Task: estimate the DFT (PBEsol) result for W4MoAl [P4/mmm].
Answer: atomic volume 15.5 Å³/atom